Computed values

tetragonal Ca2GeN4Si [I-4], Li_Ca, at (0, 0, 0), Wyckoff 2a | r2SCAN with HSE06 band edges (remark: further charges may be stable) | number of unpaired electrons per defect of charge 0 1 | number of unpaired electrons per defect of charge -1 0.00
tetragonal strontium disulfide [I4/mcm], N_S | HSE06 | donor level (0/+1) above E_v 0.46 eV | donor level (0/+1) below E_c 1.89 eV | acceptor level (-1/0) above E_v 1.10 eV | acceptor level (-1/0) below E_c 1.25 eV
triclinic C20H28N4NiO14(1 -1 0) slab [P-1], terminated by H over H2N (out of CH4ON), 2 C (out of C4H), C2H (out of C4H), CH2O (out of CH4ON), HO and N | r2SCAN+rVV10 | depth of empty surface states below the conduction band minimum 0.10 eV | isotropic part of the surface stress tensor (positive for tension) 0.2 N/m
Cu2InAlSe4 [I-42m], Sn on In's site | r2SCAN with HSE06 band edges | donor level (0/+1) above E_v 0.82 eV | donor level (0/+1) below E_c 0.36 eV
C-type yttria, nearest-neighbor O_i–Ge_Y pair | HSE06 | binding energy of the complex for (Ge_Y-O_i)^{+2} formed from Ge_Y^{+1} + O_i^{+1} (isolated defects minus complex) 0.38 eV | binding energy of the complex for (Ge_Y-O_i)^{+1} formed from Ge_Y^{+1} + O_i^{0} (isolated defects minus complex) 0.50 eV | binding energy of the complex for (Ge_Y-O_i)^{-3} formed from Ge_Y^{-1} + O_i^{-2} (isolated defects minus complex) -0.21 eV
CsHoCdTe3 [Cmcm], interstitial H, in the growth that favours it most | r2SCAN+rVV10 with HSE06 band edges (remark: further charges may be stable) | formation energy in the +1 charge state with the Fermi level at the valence band maximum 1.03 eV | formation energy in the -1 charge state with the Fermi level at the valence band maximum 2.93 eV
Ga2GeS [I-42d], (101) surface, ending in half a plane of Ga over S, Ga and Ge | r²SCAN | surface formation energy 0.8 J/m^2
tetragonal GaIr2LaSi(1 1 2) slab [P4/nmm], terminated by Si over Ir | r²SCAN | Δz of surface Si (positive away from the slab center) -0.11 Å